r2SCAN+rVV10 on rescaled PBEsol geometries gives Cu(650) surface (Fm3̄m, No. 225) (miscut from (110), without reconstruction) (remark: not checked against measurements) a work function of 4.5 eV. Experiment gives Cu (Fm-3m) a work function of 4.65 eV (clean metal electrode). r2SCAN+rVV10 on rescaled PBEsol geometries predicts that Ru(101̄0) surface (P6₃/mmc, No. 194) (terrace terminated by a closely spaced double layer, without reconstruction) (remark: not checked against measurements) has a work function of 4.9 eV. When Ru (hcp, P63/mmc) is measured, the work function is 5.14 eV (single crystal, (10-10) face). DFT-PBEsol predicts that Rh(112) surface (Fm3̄m, No. 225) (miscut from (111), without reconstruction) (remark: not checked against measurements) has a work function of 5.0 eV. Experiment gives Rh (fcc, Fm-3m) a work function of 4.8 eV (photoelectric). r2SCAN+rVV10 predicts that Ir(111) with one in four surface atoms substituted by W (remark: the program warned about an electronic state; the added element's arrangement is assumed) has a work function of 5.6 eV. RPBE//rev-vdW-DF2 gives RhSi(102) surface (Pnma, No. 62) (outer planes as cut: Si/Rh/Si/RhSi at depths of 0.0/0.3/0.4/0.8 Å, axes: 5.6 × 3.1 × 6.4 Å) (remark: not checked against measurements) a work function of 4.6 eV. RPBE gives tungsten(211) a work function of 4.1 eV. r2SCAN+rVV10//rev-vdW-DF2 predicts that the (111) surface of NiSi2 (Fm-3m) (outer planes as cut: Ni/Si/Si/Ni at depths of 0.0/0.8/2.4/3.1 Å) (remark: not checked against measurements) has a work function of 4.2 eV. Experiment gives NiSi2 (Fm-3m) a work function of 5.03 eV. RPBE//rev-vdW-DF2 gives HfSi(111) surface (Pnma, No. 62) (outer planes as cut: Hf/Hf/Si/Hf at depths of 0.0/0.3/0.6/0.7 Å, axes: 6.9 × 3.8 × 5.2 Å) (remark: not checked against measurements) a work function of 3.2 eV.